Simulation summary

formula & symmetry & case & theory & average cell edge a reduced to the host unit cell [Å] \\
\hline
tungsten (W) & Im-3m, no. 229 & ordered alloy with Si substituting for 1 of 16 W atoms, neutral W15Si cell of symmetry Pm-3m & r²SCAN & 3.151 \\